Relaxed structures from a DFT study of Ge substituting for Al at the (211) twin boundary in θ-CuAl2

They can include metastable forms and reference structures, such as a clean host or a free molecule. Learned potentials proposed many of the starting structures, and made any amorphous part.

A slab (Al95Cu48Ge), relaxed in r2SCAN with the first 24 atoms held:
144
Lattice="6.8402 -4.8015 0 1.689 9.603 0 0 0 39.64" pbc="T T F"
Cu 1.571 2.317 17.955
Cu 2.416 7.118 17.955
Al 5.417 0.649 18.338
Al 6.262 5.45 18.338
Al 0.703 0.057 18.611
Al 1.547 4.858 18.611
Al 2.96 -1.743 18.666
Al 3.805 3.059 18.666
Al 6.166 -2.003 18.966
Al 7.01 2.799 18.966
Cu 3.075 0.682 19.226
Cu 3.92 5.484 19.226
Cu 1.445 2.041 20.403
Cu 2.289 6.843 20.403
Al 4.431 -0.789 20.708
Al 5.276 4.013 20.708
Al 5.963 -3.666 20.989
Al 6.808 1.135 20.989
Al 1.511 -0.405 21.178
Al 2.356 4.396 21.178
Al 3.778 1.839 21.382
Al 4.623 6.64 21.382
Cu 6.763 -1.296 21.505
Cu 7.607 3.505 21.505
Cu 6.26 -2.022 6.475
Cu 7.039 2.783 6.509
Ge 3.334 0.946 6.699
Al 4.223 5.864 6.905
Al 6.245 0.421 6.984
Al 7.037 5.24 7.003
Al 1.649 3.525 7.109
Al 2.472 8.31 7.087
Al 4.038 -1.557 7.227
Al 4.799 3.055 7.342
Cu 0.915 1.186 7.463
Cu 1.764 6.008 7.494
Cu 2.377 -0.284 8.719
Cu 3.24 4.505 8.719
Al 6.258 -2.107 8.958
Al 7.096 2.705 8.988
Al 4.741 0.574 9.255
Al 5.61 5.344 9.314
Al 2.41 2.173 9.392
Al 3.248 6.974 9.428
Al 0.066 0.064 9.66
Al 0.909 4.852 9.653
Cu 3.917 -1.756 9.843
Cu 4.751 3.04 9.898
Cu 5.397 -3.225 11.075
Cu 6.237 1.556 11.073
Al 2.407 -0.241 11.257
Al 3.254 4.559 11.28
Al 0.898 2.413 11.581
Al 1.736 7.216 11.594
Al 5.374 -0.759 11.685
Al 6.236 4.041 11.699
Al 3.895 1.888 12.007
Al 4.749 6.705 11.991
Cu 0.054 0.087 12.217
Cu 0.893 4.882 12.212
Cu 2.391 3.422 13.387
Cu 3.243 8.222 13.381
Al 5.402 -3.164 13.615
Al 6.245 1.637 13.619
Al 3.893 -0.516 13.941
Al 4.736 4.282 13.931
Al 1.568 1.094 13.999
Al 2.407 5.902 13.997
Al 6.887 -1.03 14.346
Al 7.735 3.772 14.344
Cu 4.748 6.756 14.55
Cu 3.902 1.954 14.556
Cu 6.231 5.31 15.744
Cu 5.389 0.509 15.753
Al 2.403 3.475 15.915
Al 3.245 8.274 15.912
Al 6.879 -3.413 16.19
Al 7.724 1.389 16.191
Al 4.513 -1.817 16.408
Al 5.359 2.985 16.406
Al 3.06 0.78 16.674
Al 3.903 5.581 16.674
Cu 6.895 -0.932 16.895
Cu 7.737 3.872 16.896
Cu 5.306 0.255 22.737
Cu 6.151 5.056 22.739
Al 1.437 2.012 22.947
Al 2.281 6.812 22.947
Al 5.289 -2.232 23.384
Al 2.983 -0.616 23.352
Al 6.132 2.57 23.385
Al 3.827 4.185 23.352
Al 7.615 -0.131 23.688
Al 8.459 4.673 23.689
Cu 3.784 1.711 23.922
Cu 4.628 6.513 23.921
Cu 2.276 3.174 25.08
Cu 3.119 7.976 25.079
Al 5.281 0.172 25.29
Al 6.125 4.974 25.291
Al 6.778 -2.48 25.614
Al 7.622 2.321 25.613
Al 2.281 0.708 25.734
Al 3.125 5.51 25.733
Al 3.784 -1.953 26.025
Al 4.629 2.849 26.026
Cu 7.62 -0.154 26.241
Cu 8.465 4.647 26.241
Cu 5.28 -3.49 27.417
Cu 6.125 1.312 27.416
Al 2.283 3.127 27.643
Al 3.128 7.929 27.644
Al 6.116 -1.159 28.041
Al 3.775 0.471 27.96
Al 6.96 3.643 28.041
Al 4.619 5.273 27.96
Al 0.79 0.982 28.366
Al 1.635 5.784 28.366
Cu 3.779 -2.001 28.565
Cu 4.623 2.801 28.565
Cu 2.297 -0.526 29.792
Cu 3.141 4.276 29.792
Al 5.292 -3.51 29.981
Al 6.137 1.292 29.981
Al 0.777 3.425 30.21
Al 1.622 8.226 30.212
Al 3.148 1.789 30.334
Al 3.993 6.591 30.336
Al 4.648 -0.865 30.666
Al 5.492 3.936 30.667
Cu 0.772 0.963 30.916
Cu 1.617 5.765 30.917
Cu 6.136 -2.361 32.165
Cu 6.981 2.44 32.166
Al 2.433 -0.304 32.391
Al 3.279 4.499 32.394
Al 6.933 -0.046 32.587
Al 7.779 4.755 32.589
Al 4.588 1.698 32.65
Al 5.433 6.498 32.652
Al 1.742 2.349 32.751
Al 2.586 7.149 32.754
Cu 4.656 -0.751 33.155
Cu 5.501 4.05 33.157

A slab (Al95Cu48Ge), relaxed in r2SCAN with the first 24 atoms held:
144
Lattice="6.8402 -4.8015 0 1.689 9.603 0 0 0 39.64" pbc="T T F"
Cu 1.571 2.317 17.955
Cu 2.416 7.118 17.955
Al 5.417 0.649 18.338
Al 6.262 5.45 18.338
Al 0.703 0.057 18.611
Al 1.547 4.858 18.611
Al 2.96 -1.743 18.666
Al 3.805 3.059 18.666
Al 6.166 -2.003 18.966
Al 7.01 2.799 18.966
Cu 3.075 0.682 19.226
Cu 3.92 5.484 19.226
Cu 1.445 2.041 20.403
Cu 2.289 6.843 20.403
Al 4.431 -0.789 20.708
Al 5.276 4.013 20.708
Al 5.963 -3.666 20.989
Al 6.808 1.135 20.989
Al 1.511 -0.405 21.178
Al 2.356 4.396 21.178
Al 3.778 1.839 21.382
Al 4.623 6.64 21.382
Cu 6.763 -1.296 21.505
Cu 7.607 3.505 21.505
Cu 6.271 -1.973 6.478
Cu 7.115 2.828 6.478
Al 3.359 1.128 6.886
Al 4.203 5.93 6.886
Al 6.203 0.477 6.982
Al 7.047 5.278 6.983
Al 1.706 3.535 7.053
Al 2.55 8.337 7.054
Al 4.051 -1.524 7.247
Al 4.895 3.277 7.247
Cu 0.911 1.22 7.473
Cu 1.755 6.022 7.473
Cu 2.389 -0.257 8.721
Cu 3.233 4.544 8.721
Al 6.265 -2.082 8.969
Al 7.109 2.72 8.969
Al 4.764 0.569 9.301
Al 5.608 5.371 9.301
Al 2.395 2.203 9.425
Al 3.24 7.005 9.425
Al 0.068 0.075 9.654
Al 0.912 4.877 9.654
Cu 3.915 -1.746 9.848
Cu 4.759 3.056 9.848
Cu 5.395 -3.218 11.072
Cu 6.239 1.584 11.072
Al 2.408 -0.237 11.27
Al 3.252 4.565 11.27
Al 0.89 2.426 11.591
Al 1.735 7.227 11.592
Al 5.386 -0.746 11.687
Al 6.23 4.056 11.686
Al 3.902 1.906 11.993
Al 4.747 6.707 11.993
Cu 0.052 0.095 12.217
Cu 0.896 4.897 12.218
Cu 2.396 3.427 13.382
Cu 3.241 8.228 13.383
Al 5.397 -3.161 13.615
Al 6.242 1.64 13.616
Al 3.894 -0.515 13.931
Al 4.739 4.287 13.931
Al 1.565 1.103 13.999
Al 2.409 5.905 13.999
Al 6.887 -1.027 14.344
Al 7.732 3.774 14.345
Cu 3.902 1.956 14.552
Cu 4.747 6.757 14.553
Cu 5.386 0.509 15.749
Cu 6.231 5.31 15.748
Al 2.4 3.474 15.912
Al 3.245 8.275 15.913
Al 6.879 -3.413 16.192
Al 7.722 1.389 16.193
Al 4.513 -1.815 16.405
Al 5.357 2.986 16.406
Al 3.059 0.782 16.673
Al 3.904 5.582 16.673
Cu 6.893 -0.931 16.895
Cu 7.738 3.871 16.896
Cu 5.307 0.256 22.738
Cu 6.151 5.055 22.74
Al 1.436 2.013 22.946
Al 2.283 6.816 22.947
Al 5.288 -2.231 23.381
Al 2.983 -0.615 23.352
Al 6.135 2.57 23.385
Al 3.827 4.187 23.354
Al 7.617 -0.125 23.689
Al 8.459 4.672 23.689
Cu 3.784 1.714 23.922
Cu 4.628 6.514 23.922
Cu 2.274 3.177 25.081
Cu 3.121 7.978 25.082
Al 5.283 0.181 25.291
Al 6.124 4.976 25.293
Al 6.774 -2.471 25.611
Al 7.625 2.325 25.612
Al 2.28 0.713 25.729
Al 3.128 5.512 25.744
Al 3.788 -1.947 26.024
Al 4.625 2.859 26.03
Cu 7.626 -0.147 26.246
Cu 8.465 4.656 26.241
Cu 5.275 -3.486 27.419
Cu 6.125 1.326 27.416
Al 3.129 7.935 27.634
Al 2.287 3.137 27.652
Al 3.78 0.471 27.934
Al 6.1 -1.15 28.012
Al 6.96 3.652 28.03
Al 4.606 5.281 27.989
Al 0.793 0.987 28.365
Al 1.642 5.786 28.371
Cu 3.778 -1.995 28.566
Cu 4.617 2.824 28.573
Cu 2.296 -0.525 29.784
Cu 3.14 4.267 29.88
Al 5.319 -3.482 29.98
Al 6.121 1.304 29.96
Al 0.751 3.422 30.172
Al 1.621 8.229 30.202
Al 3.155 1.755 30.28
Al 3.979 6.618 30.349
Al 5.517 3.974 30.648
Al 4.651 -0.861 30.675
Cu 0.793 0.951 30.935
Cu 1.584 5.781 30.886
Cu 6.943 2.445 32.146
Cu 6.225 -2.345 32.177
Al 2.422 -0.351 32.393
Al 6.875 -0.011 32.556
Al 4.598 1.611 32.597
Al 1.887 2.457 32.615
Ge 3.248 4.665 32.574
Al 7.738 4.755 32.55
Al 5.525 6.51 32.588
Al 2.51 7.157 32.772
Cu 5.463 4.041 33.114
Cu 4.649 -0.802 33.163

A slab (Al95Cu48Ge), relaxed in r2SCAN with the first 24 atoms held:
144
Lattice="6.8402 -4.8015 0 1.689 9.603 0 0 0 39.64" pbc="T T F"
Cu 1.571 2.317 17.955
Cu 2.416 7.118 17.955
Al 5.417 0.649 18.338
Al 6.262 5.45 18.338
Al 0.703 0.057 18.611
Al 1.547 4.858 18.611
Al 2.96 -1.743 18.666
Al 3.805 3.059 18.666
Al 6.166 -2.003 18.966
Al 7.01 2.799 18.966
Cu 3.075 0.682 19.226
Cu 3.92 5.484 19.226
Cu 1.445 2.041 20.403
Cu 2.289 6.843 20.403
Al 4.431 -0.789 20.708
Al 5.276 4.013 20.708
Al 5.963 -3.666 20.989
Al 6.808 1.135 20.989
Al 1.511 -0.405 21.178
Al 2.356 4.396 21.178
Al 3.778 1.839 21.382
Al 4.623 6.64 21.382
Cu 6.763 -1.296 21.505
Cu 7.607 3.505 21.505
Cu 6.271 -1.974 6.477
Cu 7.116 2.827 6.477
Al 3.359 1.127 6.885
Al 4.203 5.928 6.883
Al 6.203 0.475 6.982
Al 7.047 5.277 6.979
Al 1.706 3.534 7.053
Al 2.55 8.336 7.053
Al 4.051 -1.525 7.245
Al 4.895 3.277 7.245
Cu 0.911 1.219 7.471
Cu 1.756 6.021 7.472
Cu 2.389 -0.258 8.721
Cu 3.233 4.543 8.72
Al 6.265 -2.082 8.967
Al 7.11 2.719 8.968
Al 4.765 0.568 9.301
Al 5.609 5.37 9.299
Al 2.395 2.202 9.425
Al 3.239 7.003 9.425
Al 0.068 0.075 9.654
Al 0.913 4.876 9.654
Cu 3.915 -1.747 9.847
Cu 4.76 3.054 9.847
Cu 5.396 -3.219 11.07
Cu 6.24 1.583 11.071
Al 2.408 -0.237 11.269
Al 3.253 4.564 11.269
Al 0.891 2.426 11.591
Al 1.736 7.227 11.592
Al 5.387 -0.747 11.685
Al 6.231 4.055 11.685
Al 3.903 1.905 11.992
Al 4.747 6.706 11.992
Cu 0.052 0.095 12.218
Cu 0.897 4.897 12.218
Cu 2.397 3.427 13.383
Cu 3.241 8.228 13.383
Al 5.398 -3.161 13.615
Al 6.243 1.64 13.616
Al 3.896 -0.515 13.93
Al 4.74 4.287 13.929
Al 1.565 1.104 13.999
Al 2.41 5.905 14
Al 6.888 -1.027 14.344
Al 7.733 3.775 14.345
Cu 3.903 1.956 14.551
Cu 4.748 6.757 14.551
Cu 5.386 0.509 15.749
Cu 6.231 5.31 15.749
Al 2.401 3.473 15.912
Al 3.246 8.275 15.913
Al 6.879 -3.412 16.192
Al 7.723 1.39 16.193
Al 4.512 -1.815 16.404
Al 5.357 2.987 16.405
Al 3.059 0.781 16.673
Al 3.903 5.582 16.672
Cu 6.893 -0.93 16.896
Cu 7.738 3.872 16.895
Cu 5.308 0.255 22.738
Cu 6.151 5.057 22.738
Al 1.438 2.008 22.946
Al 2.28 6.812 22.944
Al 5.289 -2.232 23.387
Al 2.982 -0.617 23.351
Al 6.134 2.571 23.381
Al 3.827 4.184 23.352
Al 7.619 -0.134 23.687
Al 8.459 4.668 23.687
Cu 3.786 1.71 23.92
Cu 4.627 6.511 23.923
Cu 2.278 3.169 25.08
Cu 3.121 7.975 25.079
Al 5.28 0.171 25.286
Al 6.123 4.967 25.291
Al 6.781 -2.482 25.616
Al 7.626 2.321 25.612
Al 2.284 0.706 25.736
Al 3.127 5.505 25.74
Al 3.782 -1.956 26.023
Al 4.622 2.85 26.035
Cu 7.618 -0.157 26.229
Cu 8.466 4.648 26.236
Cu 5.275 -3.494 27.409
Cu 6.12 1.315 27.396
Al 2.276 3.121 27.645
Al 3.122 7.933 27.641
Al 6.115 -1.162 28.036
Al 3.779 0.476 27.988
Al 6.959 3.642 28.038
Al 4.612 5.268 27.971
Al 1.631 5.78 28.343
Al 0.78 0.983 28.375
Cu 3.767 -2.009 28.552
Cu 4.615 2.788 28.592
Cu 2.299 -0.509 29.78
Cu 3.126 4.268 29.794
Al 6.131 1.262 29.946
Al 5.296 -3.511 29.975
Al 0.784 3.408 30.226
Al 1.614 8.24 30.218
Al 3.959 6.61 30.35
Al 3.248 1.775 30.484
Al 4.654 -0.897 30.634
Al 5.475 3.963 30.657
Cu 1.579 5.785 30.87
Cu 0.786 0.964 30.951
Cu 6.89 2.426 32.132
Cu 6.103 -2.355 32.173
Al 2.353 -0.454 32.348
Al 3.203 4.527 32.38
Al 6.965 -0.053 32.605
Al 7.687 4.752 32.552
Al 5.393 6.506 32.651
Al 1.696 2.34 32.804
Al 2.437 7.102 32.813
Ge 4.41 1.769 32.877
Cu 4.624 -0.69 33.121
Cu 5.418 4.04 33.171

A slab (Al95Cu48Ge), relaxed in r2SCAN with the first 24 atoms held:
144
Lattice="6.8402 -4.8015 0 1.689 9.603 0 0 0 39.64" pbc="T T F"
Cu 1.571 2.317 17.955
Cu 2.416 7.118 17.955
Al 5.417 0.649 18.338
Al 6.262 5.45 18.338
Al 0.703 0.057 18.611
Al 1.547 4.858 18.611
Al 2.96 -1.743 18.666
Al 3.805 3.059 18.666
Al 6.166 -2.003 18.966
Al 7.01 2.799 18.966
Cu 3.075 0.682 19.226
Cu 3.92 5.484 19.226
Cu 1.445 2.041 20.403
Cu 2.289 6.843 20.403
Al 4.431 -0.789 20.708
Al 5.276 4.013 20.708
Al 5.963 -3.666 20.989
Al 6.808 1.135 20.989
Al 1.511 -0.405 21.178
Al 2.356 4.396 21.178
Al 3.778 1.839 21.382
Al 4.623 6.64 21.382
Cu 6.763 -1.296 21.505
Cu 7.607 3.505 21.505
Cu 6.205 -1.974 6.476
Cu 7.098 2.813 6.497
Al 4.234 5.966 6.934
Al 6.235 0.483 7.02
Al 7.054 5.273 6.999
Al 2.572 8.347 7.04
Al 1.581 3.581 7.124
Al 4.028 -1.381 7.252
Al 4.936 3.272 7.334
Cu 0.88 1.229 7.488
Cu 1.781 6.057 7.512
Cu 2.391 -0.235 8.684
Cu 3.237 4.499 8.694
Al 6.233 -2.097 8.974
Al 7.15 2.738 9.022
Al 4.722 0.582 9.267
Al 5.602 5.354 9.334
Al 2.407 2.17 9.357
Al 3.224 7.002 9.445
Al 0.908 4.87 9.645
Al 0.094 0.097 9.668
Cu 3.891 -1.757 9.839
Cu 4.757 3.038 9.871
Cu 5.388 -3.222 11.081
Cu 6.231 1.555 11.073
Al 2.39 -0.246 11.243
Al 3.252 4.552 11.264
Al 0.909 2.412 11.577
Al 1.724 7.221 11.606
Al 5.379 -0.757 11.674
Al 6.235 4.039 11.698
Al 3.883 1.88 11.983
Al 4.737 6.705 11.99
Cu 0.051 0.098 12.227
Cu 0.9 4.882 12.209
Cu 2.395 3.42 13.384
Cu 3.24 8.225 13.382
Al 5.398 -3.149 13.614
Al 6.245 1.63 13.61
Al 3.902 -0.527 13.93
Al 4.734 4.281 13.934
Al 1.56 1.1 14.002
Al 2.404 5.895 14.005
Al 6.891 -1.032 14.346
Al 7.732 3.774 14.347
Cu 3.902 1.946 14.542
Cu 4.741 6.754 14.551
Cu 5.386 0.507 15.747
Cu 6.23 5.31 15.743
Al 2.401 3.473 15.908
Al 3.244 8.275 15.913
Al 6.876 -3.41 16.194
Al 7.72 1.39 16.192
Al 4.513 -1.815 16.405
Al 5.356 2.984 16.401
Al 3.057 0.781 16.671
Al 3.901 5.579 16.671
Cu 6.894 -0.928 16.899
Cu 7.737 3.872 16.895
Cu 5.309 0.253 22.736
Cu 6.151 5.053 22.743
Al 1.434 2.008 22.946
Al 2.281 6.809 22.947
Al 5.289 -2.234 23.382
Al 2.984 -0.619 23.351
Al 6.134 2.567 23.386
Al 3.826 4.181 23.353
Al 7.615 -0.133 23.692
Al 8.46 4.665 23.692
Cu 3.783 1.705 23.918
Cu 4.63 6.508 23.929
Cu 2.277 3.164 25.079
Cu 3.123 7.971 25.079
Al 5.279 0.162 25.287
Al 6.125 4.962 25.297
Al 6.783 -2.495 25.611
Al 7.624 2.31 25.613
Al 2.291 0.699 25.739
Al 3.122 5.501 25.734
Al 3.793 -1.959 26.032
Al 4.628 2.833 26.03
Cu 7.615 -0.169 26.237
Cu 8.471 4.634 26.246
Cu 5.29 -3.507 27.416
Cu 6.123 1.296 27.413
Al 2.281 3.097 27.638
Al 3.139 7.918 27.643
Al 4.626 5.252 27.949
Al 3.778 0.452 27.967
Al 6.128 -1.173 28.061
Al 6.979 3.622 28.054
Al 1.638 5.768 28.336
Al 0.795 0.968 28.382
Cu 3.792 -2.032 28.574
Cu 4.633 2.772 28.572
Cu 3.148 4.249 29.746
Cu 2.312 -0.549 29.778
Al 5.324 -3.537 29.977
Al 6.111 1.237 29.996
Al 0.807 3.373 30.25
Al 1.642 8.178 30.24
Al 3.981 6.572 30.346
Al 3.162 1.771 30.396
Al 4.663 -0.931 30.703
Al 5.501 3.908 30.661
Cu 0.794 0.926 30.927
Cu 1.612 5.71 30.852
Cu 6.978 2.384 32.148
Cu 6.19 -2.398 32.202
Al 2.331 -0.619 32.322
Al 3.205 4.295 32.325
Al 7.02 -0.105 32.636
Al 7.798 4.699 32.589
Al 5.47 6.428 32.629
Al 4.661 1.684 32.708
Al 2.491 6.91 32.836
Al 1.777 2.081 32.955
Cu 5.496 4.033 33.135
Cu 4.655 -0.824 33.231
Ge 3.169 0.558 34.513

A slab (Al95Cu48Ge), relaxed in r2SCAN with the first 24 atoms held:
144
Lattice="6.8402 -4.8015 0 1.689 9.603 0 0 0 39.64" pbc="T T F"
Cu 1.571 2.317 17.955
Cu 2.416 7.118 17.955
Al 5.417 0.649 18.338
Al 6.262 5.45 18.338
Al 0.703 0.057 18.611
Al 1.547 4.858 18.611
Al 2.96 -1.743 18.666
Al 3.805 3.059 18.666
Al 6.166 -2.003 18.966
Al 7.01 2.799 18.966
Cu 3.075 0.682 19.226
Cu 3.92 5.484 19.226
Cu 1.445 2.041 20.403
Cu 2.289 6.843 20.403
Al 4.431 -0.789 20.708
Al 5.276 4.013 20.708
Al 5.963 -3.666 20.989
Al 6.808 1.135 20.989
Al 1.511 -0.405 21.178
Al 2.356 4.396 21.178
Al 3.778 1.839 21.382
Al 4.623 6.64 21.382
Cu 6.763 -1.296 21.505
Cu 7.607 3.505 21.505
Cu 6.271 -1.971 6.477
Cu 7.115 2.83 6.478
Al 3.358 1.129 6.884
Al 4.204 5.931 6.885
Al 6.202 0.479 6.979
Al 7.047 5.28 6.983
Al 1.706 3.537 7.052
Al 2.55 8.338 7.054
Al 4.051 -1.522 7.245
Al 4.895 3.278 7.246
Cu 0.91 1.222 7.472
Cu 1.756 6.023 7.471
Cu 2.389 -0.256 8.721
Cu 3.233 4.545 8.72
Al 6.265 -2.08 8.968
Al 7.109 2.721 8.968
Al 4.765 0.571 9.3
Al 5.608 5.372 9.302
Al 2.395 2.204 9.424
Al 3.24 7.006 9.425
Al 0.068 0.077 9.655
Al 0.912 4.878 9.653
Cu 3.915 -1.744 9.848
Cu 4.759 3.057 9.848
Cu 5.395 -3.216 11.072
Cu 6.24 1.585 11.071
Al 2.408 -0.235 11.269
Al 3.252 4.566 11.269
Al 0.89 2.428 11.591
Al 1.735 7.229 11.592
Al 5.386 -0.745 11.687
Al 6.23 4.057 11.687
Al 3.902 1.906 11.992
Al 4.747 6.708 11.992
Cu 0.052 0.097 12.217
Cu 0.897 4.898 12.218
Cu 2.396 3.428 13.383
Cu 3.241 8.23 13.383
Al 5.398 -3.16 13.616
Al 6.242 1.642 13.616
Al 3.894 -0.513 13.932
Al 4.739 4.288 13.931
Al 1.565 1.105 13.998
Al 2.41 5.906 13.999
Al 6.888 -1.025 14.345
Al 7.732 3.775 14.344
Cu 3.902 1.957 14.551
Cu 4.747 6.759 14.552
Cu 6.231 5.312 15.749
Cu 5.386 0.511 15.751
Al 2.402 3.475 15.914
Al 3.245 8.275 15.913
Al 6.878 -3.412 16.192
Al 7.723 1.39 16.192
Al 4.514 -1.815 16.406
Al 5.357 2.988 16.405
Al 3.059 0.782 16.672
Al 3.904 5.583 16.673
Cu 6.894 -0.93 16.895
Cu 7.738 3.871 16.896
Cu 5.306 0.252 22.733
Cu 6.154 5.055 22.741
Al 1.436 2.009 22.947
Al 2.28 6.814 22.949
Al 5.288 -2.233 23.384
Al 2.983 -0.618 23.354
Al 6.133 2.567 23.382
Al 3.827 4.184 23.35
Al 7.612 -0.131 23.69
Al 8.461 4.669 23.694
Cu 3.786 1.709 23.919
Cu 4.626 6.512 23.919
Cu 2.273 3.17 25.074
Cu 3.117 7.974 25.085
Al 5.284 0.173 25.288
Al 6.125 4.975 25.29
Al 6.779 -2.485 25.61
Al 7.621 2.318 25.606
Al 2.286 0.705 25.736
Al 3.125 5.507 25.734
Al 3.782 -1.947 26.022
Al 4.631 2.841 26.018
Cu 7.623 -0.161 26.241
Cu 8.468 4.642 26.261
Cu 5.279 -3.489 27.404
Cu 6.141 1.313 27.419
Al 2.284 3.113 27.637
Al 3.128 7.919 27.658
Al 6.113 -1.163 28.033
Al 3.777 0.467 27.951
Al 4.629 5.267 27.959
Al 6.983 3.641 28.076
Al 0.777 0.979 28.394
Al 1.652 5.773 28.368
Cu 4.626 2.796 28.544
Cu 3.78 -1.996 28.561
Cu 2.299 -0.522 29.798
Cu 3.15 4.256 29.799
Al 5.288 -3.488 29.987
Al 6.163 1.295 29.97
Al 0.764 3.41 30.206
Al 3.159 1.779 30.325
Al 3.995 6.592 30.324
Al 1.632 8.268 30.316
Al 5.532 3.933 30.609
Al 4.654 -0.853 30.667
Cu 1.639 5.73 30.923
Cu 0.764 0.975 30.951
Cu 7.022 2.442 32.126
Cu 6.115 -2.371 32.193
Al 2.424 -0.28 32.416
Al 3.421 4.514 32.406
Al 6.904 -0.03 32.575
Al 4.646 1.741 32.603
Al 1.804 2.43 32.719
Al 5.369 6.627 32.71
Al 2.628 7.067 32.781
Ge 8.175 4.618 32.941
Cu 5.717 4.191 33.07
Cu 4.649 -0.705 33.172
